Computed values

the gas-phase oxidative addition CoCl2 + CH4 → CoH(CH3)Cl2 by ωB97M-V on a saddle from the learned potential OrbMol-v2 (remark: not checked against measurements; DFT didn't confirm this saddle) → transition-state electronic energy relative to the separated reactants (quartet path) 323.2 kJ/mol
protonolysis channel of the gas-phase TiCl4 + CH3C(O)OH reaction leading to Ti(CH3C(O)O)Cl3 + HCl by ωB97M-V on a saddle from the learned potential OrbMol-v2 (remark: not checked against measurements; DFT didn't confirm this saddle) → singlet TS electronic energy with respect to the isolated reactants 9.4 kJ mol⁻¹
gas-phase ligand exchange MgCp2 + Al(CH3)3 → Mg(CH3)Cp + Al(CH3)2Cp by r2SCAN-D4 on a saddle from the learned potential OrbMol-v2 (remark: not checked against measurements; DFT didn't confirm this saddle) → electronic energy of the transition state for step 1 of 2 on the singlet pathway relative to the separated reactants -14.8 kJ mol⁻¹
bimolecular oxidative-addition reaction between IrCl3(g) and CH4(g) producing IrH(CH3)Cl3(g) by PW6B95-D3(BJ) on a saddle from the learned potential OrbMol-v2 (remark: not checked against measurements; DFT didn't confirm this saddle; strong spin-orbit coupling is left out) → electronic energy of the transition state for step 1 of 2 on the singlet pathway relative to the separated reactants 49.2 kJ mol⁻¹, electronic energy of the transition state for step 2 of 2 on the singlet pathway relative to the separated reactants 61.2 kJ mol⁻¹